{"compound": "free-standing (111) slab of cubic (Fm-3m) ZrO₂ with 5 cation layers", "system": "H₂O coverage of 2 per 45 Å² on each side", "method": "r²SCAN+rVV10", "remark": "not checked against measurements; the film left that phase as it relaxed, and what it became depends on the search", "effective coordination number in cation layer 1 (counted from the surface, mean of both faces)": 5.9, "effective coordination number in cation layer 2 (counted from the surface, mean of both faces)": 6.2, "effective coordination number in cation layer 3 (counted from the surface, mean of both faces)": 6.3}